Calculated properties

| compound | symmetry | method | theoretical energy band gap [eV] |
|---|---|---|---|
| Ta<sub>4</sub>Ru<sub>3</sub> | P6/mmm, hexagonal | v2-sregTM | 0.00 |
| ScGa<sub>2</sub>BN<sub>4</sub> | R3m, rhombohedral | CAM-B3LYP | 6.92 |